According to HSE, Sb on the Se site (Sb(Se)) in Na3NbS2Se2 (Fmm2) (1 in every 8 substituted) (remark: doubtful: it includes the strain energy of another functional's geometry) has a substitution energy E_sub of 2.96 eV. At the optPBE-vdW level, a neutral Ga vacancy defect (Vac(Ga)) (site 2 of 3) in La-Pt-Zn-Ga compound La2PtZn3Ga4 (P-4m2) (40-atom supercell) shows a density of electronic states g(E) within roughly 0.4 eV on either side of the Fermi level of 0.508 states/eV per atom. At the HSE12 level, the (11-20) ordered Cd0.25Hg0.75Se0.5Te0.5 surface (R3m) (t_film = 8.9 Å) shows a calculated Eg^dir of 1.696 eV. According to DFT-LDA, the (010) surface of Nb-Al compound Nb5Al (Cmmm) (t_film = 20.4 Å) has a density of electronic states g(E) within roughly 0.2 eV on either side of the Fermi level of 1.014 states/eV per atom.